- RbZnMnCl5 (space group C2/c): r2SCAN+U+rVV10 chlorine 3p occupation number per atom 5.7, VBM-referenced center of mass of the occupied Cl 3p partial DOS -2.05 eV
- Ta$_{2}$VRh (space group Ama2, orthorhombic): DFT-r2SCAN C$_{abs}$/V of a small sphere in water (400–700 nm) 11 μm²/μm³, C$_{abs}$/V of a small sphere in water (700–1350 nm) 2.8 μm²/μm³
- YNi$_{2}$RhGa$_{4}$ (space group R$\bar{3}$m, rhombohedral): DFT-r2SCAN free-carrier plasma frequency 4.21 eV, square root of the mean-square Fermi velocity 5.10 ×10⁵ m/s, ρ$_{0}$ × λ 15.1 ×10⁻¹⁶ Ω m², ω$_{p}$,min 2.73 eV, largest principal plasma frequency 4.78 eV, ρ × λ (best axis) 12.2 ×10⁻¹⁶ Ω m²
- Y$_{6}$C$_{2}$Te$_{3}$Se (space group C2/m, monoclinic): DFT-r2SCAN ΔE$_{f}$ -1.4 eV atom⁻¹
- Zr₃AuN (space group Pm3̄m): DFT-r2SCAN ε″ (interband, 3 eV) 12, ε″ (interband, 5 eV) 7.2
- BiAlO$_{4}$ (space group Cmmm, orthorhombic): DFT-r2SCAN volume 11 Å³ per atom
- SrCaCoF$_{7}$ (space group Pnma, orthorhombic): r2SCAN+U nearest-neighbour bond length d(Co–F) 1.84 Å, nearest-neighbour bond length d(Ca–F) 2.26 Å, nearest-neighbour bond length d(Sr–F) 2.42 Å
- ScCo$_{2}$GaC (space group Cmcm, orthorhombic): DFT-r2SCAN ΔE$_{f}$ -0.3 eV atom⁻¹
- PuRuSb (space group P$\bar{6}$2m, hexagonal): DFT-r2SCAN net magnetic moment μ 1.5 Bohr magnetons per atom
- Ca(SH)2 (space group P-3m1): r2SCAN+rVV10 shifted to the HSE06 gap direct-transition absorption onset at α = 1 × 10⁴ cm⁻¹ 5.08 eV, calculated energy difference ΔE (absorption onset minus band gap) 0.54 eV, direct-transition absorption onset at α = 10 × 10⁴ cm⁻¹ 5.32 eV, direct contribution to the absorption coefficient at 589 nm 0.00 per μm, ideal solar cell efficiency η (thickness L = 0.5 μm, direct absorption) 0.0 %
- Hf$_{4}$Ru$_{7}$Si$_{6}$ (space group Im$\bar{3}$m, cubic): DFT-r2SCAN hafnium 5d density of states at the Fermi energy per eV per hafnium atom 0.22, ruthenium 4d density of states at the Fermi energy per eV per ruthenium atom 0.49, silicon 3p density of states at the Fermi energy per eV per silicon atom 0.24
- YMgInGe$_{2}$ (space group P3m1, trigonal): DFT-r2SCAN (remark: metallic, and in good metals electrons carry most of the heat) B/G 1.42, v$_{l}$ 4.91 km/s, sound velocity v$_{T}$ (shear mode) 2.96 km/s, mean sound speed 3.27 km/s, Debye temperature T$_{D}$ 341 K, amorphous limit of the lattice thermal conductivity 0.74 W/m-K
- Ni8BP2 (space group C2/m): DFT-r2SCAN C$_{abs}$/V of a small sphere in water (400–700 nm) 17 μm²/μm³, C$_{abs}$/V of a small sphere in water (700–1350 nm) 5.0 μm²/μm³
- K$_{2}$AuBi (space group Cmcm, orthorhombic): DFT-HSE06 calculated smallest direct gap 1.58 eV, calculated E$_{g}$ (with SOC) 1.28 eV, calculated spin-orbit-corrected direct band-gap energy 1.52 eV
- LaCo$_{4}$Ge$_{6}$ (space group I$\bar{4}$2m, tetragonal): DFT-r2SCAN ħω_p (intraband, unscreened) 2.50 eV, minimum unscreened ħω_p over polarizations 1.34 eV, lowest plasmon energy 16.84 eV, total solar absorptance of an opaque surface 50 %, T$_{vis}$ of a 10 nm film 18 %, hyperbolic window width 0.00 eV
- Pt3AuB (space group R-3m): DFT-r2SCAN mean Bader charge on platinum atoms -0.18 e, mean Bader charge on gold atoms 0.00 e, mean Bader charge on boron atoms 0.54 e
- Sb$_{2}$Se (space group P2/m, monoclinic): r2SCAN+rVV10 V$_{zz}$(Se) -9.24 ×10²¹ V/m², Se quadrupolar asymmetry parameter η$_{Q}$ 0.46
- Y$_{2}$FeNi$_{3}$Ge$_{4}$ (space group P$\bar{4}$m2, tetragonal): DFT-r2SCAN average Bader volume of Y 15.0 Å³, average Bader volume of Fe 13.7 Å³, average Bader volume of Ni 14.7 Å³, average Bader volume of Ge 18.0 Å³
- NbPt9In2 (space group P4/mmm): DFT-r2SCAN second-order elastic constant C$_{11}$ 314 GPa, second-order elastic constant C$_{12}$ 192 GPa, second-order elastic constant C$_{13}$ 191 GPa, second-order elastic constant C$_{33}$ 305 GPa, second-order elastic constant C$_{44}$ 97.0 GPa, second-order elastic constant C$_{66}$ 105 GPa
- TaRhGa (space group P6$_{3}$/mmc, hexagonal): DFT-r2SCAN perceptual lightness L* 79, CIE 1976 a* coordinate 1, b* -1, C*$_{ab}$ 2
- Eu$_{4}$Cd$_{2}$TlPb (space group P4/mmm, tetragonal): DFT-r2SCAN nearest-neighbour bond length d(Eu–Cd) 3.41 Å, nearest-neighbour bond length d(Eu–Tl) 3.41 Å, nearest-neighbour bond length d(Eu–Pb) 3.43 Å
- BaPdAl$_{9}$ (space group P6$_{3}$/mmc, hexagonal): DFT-r2SCAN average Bader volume of Ba 26.0 Å³, average Bader volume of Pd 34.1 Å³, average Bader volume of Al 16.7 Å³
- Ba$_{2}$La$_{3}$Sn$_{4}$ (space group P2$_{1}$/c, monoclinic): DFT-r2SCAN shear modulus 25.5 GPa, elastic modulus 63.5 GPa, Poisson coefficient 0.25, volumetric mass density 5.89 g/cm³, B 41.8 GPa, universal anisotropy 0.22
- Eu2TiO5 (space group Pnma): DFT-r2SCAN average Bader volume of Eu 15.2 Å³, average Bader volume of Ti 7.7 Å³, average Bader volume of O 14.9 Å³
- Mg$_{2}$VN$_{3}$ (space group Cmc2$_{1}$, orthorhombic): DFT-r2SCAN shear modulus 58.1 GPa, elastic modulus 153 GPa, Poisson coefficient 0.31, volumetric mass density 3.27 g/cm³, B 129 GPa, universal anisotropy 1.2
- Sc$_{3}$ZnGa$_{3}$ (space group C2/m, monoclinic): DFT-r2SCAN scandium 3d density of states at the Fermi energy per eV per scandium atom 0.81, zinc 3d density of states at the Fermi energy per eV per zinc atom 0.015, gallium 4s density of states at the Fermi energy per eV per gallium atom 0.013, gallium 4p density of states at the Fermi energy per eV per gallium atom 0.22
- C14H14MnN10 (space group P21/c): r2SCAN+rVV10 E$_{hull}$ 280 meV atom⁻¹, cohesive energy per atom 4.87 eV atom⁻¹, volumetric mass density 1.60 g/cm³
- Ca5Sn3 (space group P63/mcm): DFT-r2SCAN perceptual lightness L* 74, CIE 1976 a* coordinate -1, b* -3, C*$_{ab}$ 3
- YNi$_{3}$Ga$_{2}$ (space group P$\bar{6}$2m, hexagonal): DFT-r2SCAN free-carrier plasma frequency 3.13 eV, square root of the mean-square Fermi velocity 3.12 ×10⁵ m/s, ρ$_{0}$ × λ 17.4 ×10⁻¹⁶ Ω m², ω$_{p}$,min 2.91 eV, largest principal plasma frequency 3.51 eV, ρ × λ (best axis) 12.2 ×10⁻¹⁶ Ω m²
- HfZrZnAl (space group I$\bar{4}$m2, tetragonal): DFT-r2SCAN shear modulus 43.4 GPa, elastic modulus 115 GPa, Poisson coefficient 0.33, volumetric mass density 8.13 g/cm³, B 112 GPa, universal anisotropy 3.9
- Mg$_{8}$Sn$_{2}$Si (space group C2/m, monoclinic): DFT-r2SCAN average interband contribution to Im(ε) in the 800–2500 nm range 34
- La2Ni4BiSb3 (space group P-4m2): DFT-HSE06 calculated E$_{g}$ (with SOC) 0.00 eV